Simulation summary

- monoclinic Mg2ZnHgSe4 (Cm), -2% strain applied along the [100] axis: DD-PBE0 calculated smallest direct gap 2.020 eV
- monoclinic MgCrMoO6 (Cm): PBEsol electronic density of states near the Fermi level (within about 0.2 eV) 0.336 states/eV per atom, spin polarization around the Fermi energy 83.54 %, maximum local spin moment 1.495 μ_B
- tetragonal Cu2SiS4 (I-42m): r2SCAN calculated density 3.553 g cm⁻³, average distance from each atom to its closest neighbor 2.167 Å, a 5.157 Å, unit-cell parameter c 9.962 Å, ⟨d_NN⟩ (S site, 3-fold coordination) 2.213 Å
- hexagonal MoO3 (P6/mmm): PBEsol lowest zone-centre optic mode frequency (negative when imaginary) -360.1 cm⁻¹